First-principles data

K2TeBr4I2 (I4/m); PET-MAD-S 1.6 (machine-learned potential); bulk modulus K 12 GPa
Rb4IBr3F4 (Amm2, no. 38); HISS; bulk modulus K 19 GPa
Ag2PbI4 (C2/m); PBEsol; bulk modulus K 14 GPa
intermetallic Ta5Mo (P4/mmm, no. 123); PBEsol; bulk modulus K 220 GPa
In2Ga3Sb2As3 (Imm2, no. 44); PBEsol; bulk modulus K 55 GPa
LaCoBN (P4/nmm, no. 129); r2SCAN; bulk modulus K 173 GPa
vanadium niobium nitride (V2Nb3N5) (P-6m2, no. 187); PBEsol; bulk modulus K 339 GPa
intermetallic LaGaZn (C2/m, no. 12); MACE-MPA-0 (machine-learned potential); bulk modulus K 54 GPa
TaNbW2C2 (P3m1); PBEsol; bulk modulus K 290 GPa
Ti2MoAl (Fm-3m); PBEsol; bulk modulus K 160 GPa
intermetallic La2PdAl6 (P-3m1, no. 164); PET-MAD-S 1.6 (machine-learned potential); bulk modulus K 64 GPa
Ag2AsGaO4 (P-3m1, no. 164); PBEsol; bulk modulus K 134 GPa
MoRu (Pmma); PET-OMAD-S (machine-learned potential); bulk modulus K 286 GPa
intermetallic CaAg3Ga2 (Cmmm, no. 65); PET-OMAD-S (machine-learned potential); bulk modulus K 75 GPa
intermetallic MoWRh4Cu2 (Cmmm, no. 65); PBEsol (remark: doubtful: it relaxed to a cell whose proportions differ from the given one's by over 8%); bulk modulus K 279 GPa
yttrium ruthenium gallium carbide (YRu2Ga2C) (P4/mmm, no. 123); HSE06; bulk modulus K 177 GPa
Ba2SrPbPt2O6 (Cm); MACE-MPA-0 (machine-learned potential); bulk modulus K 82 GPa
Ti2Pd2Au2InAl (P-4m2); PET-OMat-S (machine-learned potential); bulk modulus K 133 GPa
intermetallic CuAu4Sn (C2/m, no. 12); PET-OMAD-S (machine-learned potential); bulk modulus K 125 GPa
Sn3Ge3Si2 (P3m1, no. 156); LDA; bulk modulus K 64 GPa
copper cadmium zinc oxide (Cu2CdZnO4) (I-42m, no. 121); PET-OMat-S (machine-learned potential); bulk modulus K 128 GPa
In2GaBSb2P2 (Pmm2, no. 25); PET-OMAD-S (machine-learned potential); bulk modulus K 64 GPa
NbRh2 (Cmmm); PBEsol; bulk modulus K 265 GPa
vanadium titanium germanide (VTiGe) (P-62m, no. 189); PBEsol; bulk modulus K 159 GPa
RbSnInBr5Cl (P1, no. 1); HISS; bulk modulus K 9 GPa
HfMoGa (Imma); PBEsol; bulk modulus K 173 GPa
lithium indium gallium selenide (Li2InGaSe4) (I-4, no. 82); PET-OMat-S+D3(BJ) (machine-learned potential); bulk modulus K 38 GPa
PtGeTe (Pmn21); PBEsol; bulk modulus K 118 GPa
intermetallic SrYAl2 (Amm2, no. 38); HSE06 (remark: doubtful: it relaxed to a cell whose proportions differ from the given one's by over 8%); bulk modulus K 41 GPa
HfPtO4 (I41md); PBEsol; bulk modulus K 235 GPa
lanthanum iridium hydride (LaIrH6) (R-3m, no. 166); vdW-DF3-opt1; bulk modulus K 76 GPa
CdIn2GeN4 (I-42m); PET-OMat-S (machine-learned potential); bulk modulus K 128 GPa